nickel silicide (NiSi$_{2}$) (space group Fm$\bar{3}$m), Ge on Si's site near Si on Ni's site
functional: RPBE
remark: not checked against measurements; the real crystal may never be dilute in its defects
formation energy relative to that of Ge on Ni's site: -0.58 eV